Computed values

Holes in ZnGeAsP (Cc) was studied in HSE06 with spin–orbit coupling, where its peak thermoelectric power factor per relaxation time at 300 K for a thermopower magnitude of 100 μV/K or more equals 8.1 ×10¹⁰ W/(m K² s) and its peak thermoelectric power factor per relaxation time at 600 K for a thermopower magnitude of 100 μV/K or more equals 35 ×10¹⁰ W/(m K² s).
Within r²SCAN, L21 Ru$_2$VGa is found to have a one-dimensional rms displacement of Ru atoms at 298 K of 0.053 angstrom, a one-dimensional rms displacement of V atoms at 298 K of 0.062 angstrom and a one-dimensional rms displacement of Ga atoms at 298 K of 0.062 angstrom.
Within r2SCAN+rVV10, magnesium telluride (R$\bar{3}$m, rhombohedral) is found to have a one-dimensional rms displacement of Mg atoms at 298 K of 0.144 angstrom and a one-dimensional rms displacement of Te atoms at 298 K of 0.136 angstrom.
Cu$_2$MnCr$_3$Se$_8$ (R$\bar{3}$m, rhombohedral) was studied in r²SCAN (remark: without LO-TO splitting), where its highest-frequency Γ mode without LO–TO splitting equals 286 cm⁻¹.
Mobile holes (h⁺) in Ca$_6$Sn$_2$NF (Fm$\bar{3}$m, cubic) was studied in r2SCAN with spin–orbit coupling (remark: The undoped crystal's own electrons and holes change the coefficient by 10 μV/K or more up to 10¹⁸ per cm³ at 600 K and up to 10¹⁹ at 900 K, and the second set's often at heavier doping and lower temperature too. Those values hang on the gap, and on giving electrons and holes the same relaxation time. r2SCAN usually makes a gap too narrow. HSE06 gives these bands a gap of 0.51 eV), where its maximum power factor divided by relaxation time at 300 K equals 4.3 ×10¹⁰ W/(m K² s), its maximum power factor divided by relaxation time at 600 K equals 18 ×10¹⁰ W/(m K² s) and its maximum power factor divided by relaxation time at 900 K equals 39 ×10¹⁰ W/(m K² s).
Electrons as charge carriers in Ca$_2$HfTiO$_6$ (P2$_1$/c, monoclinic) was studied in HSE06 with spin–orbit coupling, where its S at carrier concentration 1e+18 cm⁻³ and T = 600 K equals -721 uV/K, its S at carrier concentration 1e+19 cm⁻³ and T = 600 K equals -524 uV/K, its S at carrier concentration 1e+20 cm⁻³ and T = 600 K equals -334 uV/K and its S at carrier concentration 1e+21 cm⁻³ and T = 600 K equals -165 uV/K.
RuMo2Se4 (P-1) was studied in r2SCAN with spin–orbit coupling (remark: The undoped crystal's own electrons and holes change the coefficient by 10 μV/K or more up to 10¹⁸ per cm³ at 600 K and up to 10¹⁹ at 900 K, and the second set's often at heavier doping and lower temperature too. Those values, of which some even have their sign reversed, hang on the gap, and on giving electrons and holes the same relaxation time. r2SCAN usually makes a gap too narrow. HSE06 gives these bands a gap of 0.85 eV), where its relaxation-time-normalized electrical conductivity of the undoped crystal at 300 K equals 5.8e-05 ×10¹⁸ per Ω m s, its relaxation-time-normalized electrical conductivity of the undoped crystal at 600 K equals 0.028 ×10¹⁸ per Ω m s and its relaxation-time-normalized electrical conductivity of the undoped crystal at 900 K equals 0.29 ×10¹⁸ per Ω m s.
CuSn(NH$_3$)$_2$(OH)$_6$ (P$\bar{1}$, triclinic) was studied in r2SCAN+rVV10, where its rms displacement of N along the a axis at 298 K equals 0.138 angstrom, its RMS atomic displacement (N, b axis, 298 K) equals 0.130 angstrom, its square root of the c-axis mean-square displacement (MSD) of N at 298 K equals 0.139 angstrom, its rms displacement of H along the a axis at 298 K equals 0.179 angstrom, its RMS atomic displacement (H, b axis, 298 K) equals 0.183 angstrom and its square root of the c-axis mean-square displacement (MSD) of H at 298 K equals 0.197 angstrom.
ZnScGaO$_4$ (R3m, rhombohedral) (at 600 K) was studied in r²SCAN, where its ω at 50% κ$_{ph}$ accumulation (100 nm grains) equals 107 cm⁻¹ and its ω at 90% κ$_{ph}$ accumulation (100 nm grains) equals 258 cm⁻¹.
Within HSE06 with spin–orbit coupling, BaMg$_2$Sn$_2$ (P4/nmm, tetragonal) is found to have a n$_i$ at 300 K of 6.1e+20 per cm³, a n$_i$ at 600 K of 6.1e+20 per cm³ and a n$_i$ at 900 K of 6.4e+20 per cm³.
Within r²SCAN, yttrium metaphosphate (Cc, monoclinic) (remark: without LO-TO splitting) is found to have a highest-frequency Γ mode without LO–TO splitting of 1324 cm⁻¹.
Within r2SCAN+U, SrNiCoF$_6$ (P$\bar{3}$1c, trigonal) (remark: without LO-TO splitting) is found to have a highest-frequency Γ mode without LO–TO splitting of 478 cm⁻¹.
Electrons as charge carriers in cadmium oxide (P6$_3$mc, hexagonal) was studied in HSE06 with spin–orbit coupling, where its S at carrier concentration 1e+18 cm⁻³ and T = 300 K equals -260 uV/K, its S at carrier concentration 1e+19 cm⁻³ and T = 300 K equals -100 uV/K and its S at carrier concentration 1e+20 cm⁻³ and T = 300 K equals -27 uV/K.
Electrons as charge carriers in SnO(SO$_4$) (C2/c, monoclinic) was studied in HSE06 with spin–orbit coupling, where its S at carrier concentration 1e+18 cm⁻³ and T = 300 K equals -430 uV/K, its S at carrier concentration 1e+19 cm⁻³ and T = 300 K equals -237 uV/K and its S at carrier concentration 1e+20 cm⁻³ and T = 300 K equals -82 uV/K.
C16H12MnN2O4 (P-1) was studied in r2SCAN+rVV10 (remark: without LO-TO splitting), where its highest-frequency Γ mode without LO–TO splitting equals 3201 cm⁻¹.
CH$_3$KO$_4$S (P2$_1$/c, monoclinic) was studied in r2SCAN+rVV10, where its K phonon band center equals 127 cm⁻¹, its H phonon band center equals 1673 cm⁻¹, its C phonon band center equals 716 cm⁻¹, its O phonon band center equals 508 cm⁻¹ and its S phonon band center equals 672 cm⁻¹.